Computed values

Sr2N(11-20) (space group R-3m, #166) (9.5 Å thick film) was studied in r²SCAN, where its density of states within about 0.2 eV of the Fermi level equals 0.355 states/eV per atom. Cu2Pt (space group I4/mmm, #139) was studied in LDA, where its density of states within about 0.2 eV of the Fermi level equals 0.369 states/eV per atom and its mean Fermi velocity equals 7.978 10⁵ m/s. Within PBEsol, rock salt TiN(1 1 0) (13.4 Å thick film) is found to have a density of states within about 0.2 eV of the Fermi level of 0.417 states/eV per atom. Within PBE, AgCo (space group R-3m, #166) is found to have a density of states within about 0.2 eV of the Fermi level of 0.990 states/eV per atom, a mean Fermi velocity of 3.489 10⁵ m/s, a spin polarisation near the Fermi level of -70.91 % and a largest spin moment on one atom of 1.798 μB. Within PBEsol, Al3Y2As2 (space group C2/m, #12) is found to have a density of states within about 0.2 eV of the Fermi level of 0.335 states/eV per atom. Within r²SCAN, In4Ni(1 1 0) (space group Ccce, #68) (10.9 Å thick film) is found to have a density of states within about 0.2 eV of the Fermi level of 0.511 states/eV per atom. Ba2N (space group R-3m, #166) was studied in r²SCAN, where its density of states within about 0.2 eV of the Fermi level equals 0.552 states/eV per atom and its mean Fermi velocity equals 3.031 10⁵ m/s. Within PBE, GeSnPCl (space group R3m, #160) is found to have a density of states within about 0.2 eV of the Fermi level of 0.085 states/eV per atom. PtIrGeSi(1 0 0) (space group Pmn2_1, #31) (5.4 Å thick film) was studied in PBEsol, where its density of states within about 0.2 eV of the Fermi level equals 0.419 states/eV per atom. AgAuNb2Sc2(0 1 0) (space group Cm, #8) (4.5 Å thick film) was studied in r²SCAN, where its density of states within about 0.2 eV of the Fermi level equals 0.739 states/eV per atom. Ru2LaSi2(1 0 0) (space group I4/mmm, #139) (6.3 Å thick film) was studied in PBE, where its density of states within about 0.2 eV of the Fermi level equals 0.664 states/eV per atom. NiTiSi2(1 0 0) (space group Pmn2_1, #31) (9.5 Å thick film) was studied in LDA, where its density of states within about 0.2 eV of the Fermi level equals 0.486 states/eV per atom.